{"formula": "adsorbate-free Pd(111) surface", "case": "ordered monolayer of the thiol C6H6S (R-SH → RS* + ½ H2, R = phenyl), 4.36 molecules/nm², 2 per cell", "xc": "BEEF-vdW on rev-vdW-DF2 geometries", "remark": "this kind of calculation missed its lab check; r2SCAN+rVV10's magnetism here may be an artefact; such changes were mostly too negative", "work function shift relative to the uncoated surface [eV]": -1.65}
{"formula": "N on O's site near the interface of amorphous Al2O3 on amorphous InGa3Zn2O8", "case": "0.2 Å into the amorphous InGa3Zn2O8 from interface 1, at a site bonded to 1 Al + 1 Ga + 1 Zn", "xc": "HSE", "remark": "one site in one model", "net magnetic moment (spin only) in charge state -1 [μB]": 0.00, "shortest interatomic distance from the N atom to a bonded neighbour, Ga, charge state -1 [Å]": 1.870, "intrinsic atomic orbital charge, N atom, q = -1 [e]": -1.22}
{"formula": "CHCNH2 on the (101) face of Al/Cu-terminated θ-CuAl2", "xc": "r2SCAN+rVV10//rev-vdW-DF2", "remark": "the same calculation in rev-vdW-DF2 missed its lab check", "adsorption energy ΔE_ads (exothermic negative) [eV]": -2.75, "reaction energy to form it from the gases CH4, NH3 and H2 [eV]": 2.84}
{"formula": "hydroxylated bixbyite In2O3(111), with 3.4 bridging OH per nm²", "case": "N atom (in C4H13N2Si; bonded to 2 C and Si, and to In of the surface) of the adsorbed product of the step O-H* + SiH(NMe2)3 → O-SiH(NMe2)2* + HNMe2, coverage 0.56 per nm²", "xc": "r2SCAN ΔSCF on r2SCAN+rVV10 geometries", "remark": "not checked against measurements; the product may have lower forms", "N 1s BE shift relative to N coordinated to 2 C and one Si in tris(dimethylamino)silane (TDMAS) vapor [eV]": -0.30, "ΔBE_initial(N 1s) vs. N bonded to 2 C and Si in SiH(NMe2)3(g) [eV]": 1.15, "relaxation contribution to the N 1s BE shift relative to N bonded to 2 C and Si in the free SiH(NMe2)3 molecule [eV]": -1.45}